Compound, Symmetry, Functional, Result
SrY5, No. 8, DFT-r2SCAN, states at the Fermi level per eV per atom of its element (Sr 4d) 0.55; states at the Fermi level per eV per atom of its element (Y 4d) 0.93
SrPd3B, No. 221, DFT-r2SCAN, states at the Fermi level per eV per atom of its element (Sr 4d) 0.27; states at the Fermi level per eV per atom of its element (Pd 4d) 0.50; states at the Fermi level per eV per atom of its element (B 2p) 1.09
Pd8AlP2, No. 12, DFT-r2SCAN, states at the Fermi level per eV per atom of its element (Pd 4d) 0.22; states at the Fermi level per eV per atom of its element (Al 3p) 0.33; states at the Fermi level per eV per atom of its element (P 3p) 0.37
La2Co2SiC, No. 71, DFT-r2SCAN, states at the Fermi level per eV per atom of its element (La 5d) 0.59; states at the Fermi level per eV per atom of its element (La 4f) 0.063; states at the Fermi level per eV per atom of its element (Co 3d) 0.66; states at the Fermi level per eV per atom of its element (Si 3p) 0.32; states at the Fermi level per eV per atom of its element (C 2p) 0.20
TiPd4Au4, No. 139, DFT-r2SCAN, states at the Fermi level per eV per atom of its element (Ti 3d) 0.58; states at the Fermi level per eV per atom of its element (Pd 4d) 0.15; states at the Fermi level per eV per atom of its element (Au 5d) 0.063
FeNi3Al4, P4/mmm, DFT-r2SCAN, states at the Fermi level per eV per atom of its element (Fe 3d) 0.80; states at the Fermi level per eV per atom of its element (Ni 3d) 0.42; states at the Fermi level per eV per atom of its element (Al 3p) 0.20
MnNiGa2, No. 123, DFT-r2SCAN, states at the Fermi level per eV per atom of its element (Mn 3d) 0.60; states at the Fermi level per eV per atom of its element (Ni 3d) 0.53; states at the Fermi level per eV per atom of its element (Ga 4s) 0.033; states at the Fermi level per eV per atom of its element (Ga 4p) 0.22
Cu3Au-type Ag3Au, -, DFT-r2SCAN, states at the Fermi level per eV per atom of its element (Ag 4d) 0.040; states at the Fermi level per eV per atom of its element (Au 5d) 0.061
Sc2CoGaSe, No. 129, DFT-r2SCAN, states at the Fermi level per eV per atom of its element (Sc 3d) 0.63; states at the Fermi level per eV per atom of its element (Co 3d) 0.45; states at the Fermi level per eV per atom of its element (Ga 4s) 0.008; states at the Fermi level per eV per atom of its element (Ga 4p) 0.29; states at the Fermi level per eV per atom of its element (Se 4p) 0.047
Sr3Ga2Al4, C2/m, DFT-r2SCAN, states at the Fermi level per eV per atom of its element (Sr 4d) 0.35; states at the Fermi level per eV per atom of its element (Ga 4s) 0.020; states at the Fermi level per eV per atom of its element (Ga 4p) 0.24; states at the Fermi level per eV per atom of its element (Al 3p) 0.33
Li2CoCr2O6, No. 12, r²SCAN+U, states at the Fermi level per eV per atom of its element (Co 3d) 0.17; states at the Fermi level per eV per atom of its element (Cr 3d) 0.64; states at the Fermi level per eV per atom of its element (O 2p) 0.14
Sc6PtAl3, No. 11, DFT-r2SCAN, states at the Fermi level per eV per atom of its element (Sc 3d) 0.94; states at the Fermi level per eV per atom of its element (Pt 5d) 0.40; states at the Fermi level per eV per atom of its element (Al 3p) 0.28
Ta2Nb3B6, No. 65, DFT-r2SCAN, states at the Fermi level per eV per atom of its element (Ta 5d) 0.38; states at the Fermi level per eV per atom of its element (Nb 4d) 0.53; states at the Fermi level per eV per atom of its element (B 2p) 0.063
Y2Rh3Sb, No. 194, DFT-r2SCAN, states at the Fermi level per eV per atom of its element (Y 4d) 0.32; states at the Fermi level per eV per atom of its element (Rh 4d) 0.44; states at the Fermi level per eV per atom of its element (Sb 5s) 0.036; states at the Fermi level per eV per atom of its element (Sb 5p) 0.36
Hf2Zr3Co2, No. 12, DFT-r2SCAN, states at the Fermi level per eV per atom of its element (Hf 5d) 1.15; states at the Fermi level per eV per atom of its element (Zr 4d) 0.78; states at the Fermi level per eV per atom of its element (Co 3d) 0.53
Nb5Si3, No. 140, DFT-r2SCAN, states at the Fermi level per eV per atom of its element (Nb 4d) 0.61; states at the Fermi level per eV per atom of its element (Si 3p) 0.12